Q: What does rVV10 give for Hf2TiS3Se2Te (space group Cm)?
A: The formation energy per atom is -1.3 eV atom⁻¹.

Task: estimate the MACE-MPA-0 (machine-learned potential) result for ordered Al0.25In0.75N (space group P-43m).
Answer: formation energy per atom -0.3 eV atom⁻¹

Q: What does r²SCAN give for BaAuO4 (space group P-1)?
A: The formation energy per atom is -1.1 eV atom⁻¹.

Q: What does PBEsol+D3(BJ) give for In5P4Sb (space group Cm) (remark: doubtful: it includes the strain energy of another functional's geometry)?
A: The formation energy per atom is -0.1 eV atom⁻¹.

Q: What does HSE06 give for BaCa2Br6 (space group P-31m)?
A: The formation energy per atom is -2.3 eV atom⁻¹.

Q: What does TM give for Mo3P (space group Pm-3n)?
A: The formation energy per atom is -0.2 eV atom⁻¹.

Q: What does LDA give for LaPbSOCl (space group Pm) (remark: doubtful: it includes the strain energy of another functional's geometry)?
A: The formation energy per atom is -2.1 eV atom⁻¹.

Task: estimate the r²SCAN result for ZrSn2 (space group Cmcm).
Answer: formation energy per atom -0.4 eV atom⁻¹

Task: estimate the HSE06 result for K4Na2PAs (space group P-6m2).
Answer: formation energy per atom -0.4 eV atom⁻¹

Q: What does HSE06 give for L10 PtPd?
A: The formation energy per atom is 0.0 eV atom⁻¹.

Task: estimate the r²SCAN+D3(BJ)-ATM result for In5PAs3Sb (space group R3m).
Answer: formation energy per atom -0.3 eV atom⁻¹

Task: estimate the PET-OMat-S (machine-learned potential) result for HfTaSi2 (space group P4/mmm).
Answer: formation energy per atom -0.2 eV atom⁻¹

Task: estimate the HSE06 result for HfV3C2N2 (space group Pmmm) (remark: doubtful: it includes the strain energy of another functional's geometry).
Answer: formation energy per atom -0.9 eV atom⁻¹

Q: What does r²SCAN give for NbWMoC3 (space group Cm)?
A: The formation energy per atom is -0.2 eV atom⁻¹.

Q: What does SevenNet-0+D3(BJ) (machine-learned potential) give for MgCdSeTe (space group Cc)?
A: The formation energy per atom is -0.7 eV atom⁻¹.

Task: estimate the r²SCAN result for LiBaAgVSe4 (space group I-4).
Answer: formation energy per atom -1.2 eV atom⁻¹

Task: estimate the r²SCAN result for Cs2CrF5 (space group P4/mmm).
Answer: formation energy per atom -3.1 eV atom⁻¹

Q: What does LDA give for LaIrZn (space group P-6m2)?
A: The formation energy per atom is -0.5 eV atom⁻¹.

Q: What does HSE06 give for Sc4IrAg3 (space group P4/mmm)?
A: The formation energy per atom is -0.5 eV atom⁻¹.

Q: What does r²SCAN give for AgCuHgSnS4 (space group I-4)?
A: The formation energy per atom is -0.4 eV atom⁻¹.

Task: estimate the revTPSS result for PtSi2 (space group Fm-3m).
Answer: formation energy per atom -0.4 eV atom⁻¹

Task: estimate the rev-vdW-DF2 result for MgZn4Te2Se3 (space group Cm).
Answer: formation energy per atom -0.7 eV atom⁻¹

Task: estimate the r²SCAN result for ordered Mo0.25W0.75O3 (space group Pm).
Answer: formation energy per atom -2.2 eV atom⁻¹

Q: What does SG4 give for NaGaSe2S (space group Cm)?
A: The formation energy per atom is -0.5 eV atom⁻¹.

Q: What does MACE-MPA-0+D3(BJ) (machine-learned potential) give for Li2TeBr6 (space group P-31m)?
A: The formation energy per atom is -1.2 eV atom⁻¹.

Task: estimate the PBEsol result for ordered GaP0.4As0.6 (space group I-4m2).
Answer: formation energy per atom -0.3 eV atom⁻¹

Q: What does r²SCAN give for FrAg4Br5 (space group Immm)?
A: The formation energy per atom is -0.8 eV atom⁻¹.

Task: estimate the r²SCAN+D3(BJ)-ATM result for K2InF5 (space group P4/mmm).
Answer: formation energy per atom -2.9 eV atom⁻¹

Task: estimate the SevenNet-0 (machine-learned potential) result for ZrMoGe4 (space group Cmmm).
Answer: formation energy per atom -0.3 eV atom⁻¹

Task: estimate the PBEsol result for TaNb2CN2 (space group Cm).
Answer: formation energy per atom -1.0 eV atom⁻¹

Task: estimate the SevenNet-l3i5+D3(BJ) (machine-learned potential) result for Cs2OsO2F4 (space group C2/m).
Answer: formation energy per atom -2.1 eV atom⁻¹

Q: What does MACE-MPA-0 (machine-learned potential) give for NbW3Al4 (space group Pm)?
A: The formation energy per atom is -0.1 eV atom⁻¹.